First-principles data

According to DFT (r2SCAN), Ir1 Ni4 Ti5 in No. 123 has an unscreened Drude ħω_p of 3.79 eV, a lowest of the three principal unscreened plasma energies of 1.30 eV, a lowest plasmon energy ħω_pl of 14.66 eV, a solar absorptivity of the opaque material of 44 %, a visible light transmission (VLT) through a 10 nm film of 31 % and a spectral width of the indefinite-permittivity range of 0.00 eV.

According to DFT (r2SCAN), C1 Ge2 Mo2 Sc2 in No. 12 has an unscreened Drude ħω_p of 2.61 eV, a lowest of the three principal unscreened plasma energies of 2.34 eV, a lowest plasmon energy ħω_pl of 18.48 eV, a solar absorptivity of the opaque material of 48 %, a visible light transmission (VLT) through a 10 nm film of 21 % and a spectral width of the indefinite-permittivity range of 0.00 eV.

At the DFT (r2SCAN) level, Ag8 In1 Zn2 in No. 12 shows an unscreened Drude ħω_p of 7.90 eV, a lowest of the three principal unscreened plasma energies of 7.44 eV, a localized surface plasmon resonance quality factor −ε_1/ε_2 at 633 nm of 2.9, a solar absorptivity of the opaque material of 15 %, a visible light transmission (VLT) through a 10 nm film of 40 % and a spectral width of the indefinite-permittivity range of 0.00 eV.

At the DFT (r2SCAN) level, Ba2 Pd4 Sn3 in No. 64 shows an unscreened Drude ħω_p of 3.13 eV, a lowest of the three principal unscreened plasma energies of 2.69 eV, a lowest plasmon energy ħω_pl of 12.06 eV, a localized surface plasmon resonance quality factor −ε_1/ε_2 at 633 nm of 0.37, a solar absorptivity of the opaque material of 42 % and a visible light transmission (VLT) through a 10 nm film of 41 %.

At the r²SCAN+rVV10 level, F3 Hg1 In3 in No. 11 shows an unscreened Drude ħω_p of 1.73 eV, a lowest of the three principal unscreened plasma energies of 0.95 eV, a lowest plasmon energy ħω_pl of 6.13 eV, a solar absorptivity of the opaque material of 60 %, a visible light transmission (VLT) through a 10 nm film of 38 % and a spectral width of the indefinite-permittivity range of 0.00 eV.

At the DFT (r2SCAN) level, O1 Sn1 Zr3 in No. 63 shows an unscreened Drude ħω_p of 3.17 eV, a lowest of the three principal unscreened plasma energies of 2.45 eV, a lowest plasmon energy ħω_pl of 16.40 eV, a solar absorptivity of the opaque material of 45 %, a visible light transmission (VLT) through a 10 nm film of 25 % and a spectral width of the indefinite-permittivity range of 0.00 eV.

According to DFT (r2SCAN), CaNiAs in I41md has an unscreened Drude ħω_p of 3.78 eV, a lowest plasmon energy ħω_pl of 14.72 eV, a localized surface plasmon resonance quality factor −ε_1/ε_2 at 633 nm of 0.56, a solar absorptivity of the opaque material of 50 %, a visible light transmission (VLT) through a 10 nm film of 45 % and a spectral width of the indefinite-permittivity range of 0.00 eV.

According to DFT (r2SCAN), Ga4 Ni2 Ru1 Sr1 in No. 166 has an unscreened Drude ħω_p of 3.88 eV, a lowest of the three principal unscreened plasma energies of 1.64 eV, a lowest plasmon energy ħω_pl of 14.00 eV, a localized surface plasmon resonance quality factor −ε_1/ε_2 at 633 nm of 0.27, a solar absorptivity of the opaque material of 47 % and a visible light transmission (VLT) through a 10 nm film of 32 %.